Calculated properties

We ran rVV10 on La2YScO6 in No. 146 (remark: doubtful: it includes the strain energy of another functional's geometry) and found that its energy of mixing from LaScO3 and LaYO3 in the R-3 structure is 5.510 meV/atom.